When zinc silicate [I4̄2d] (ε_biax = -1% in the (001) plane) is calculated with SevenNet-0 (machine-learned potential), the strain energy is 0.918 meV atom⁻¹ and the mean in-plane stress σ_∥ (positive = tensile) is -1.240 GPa.